First-principles data

Pd₇Te₃ (space group No. 12); r2SCAN meta-GGA; electronic density of states at the Fermi level N(EF) 0.58 per eV per atom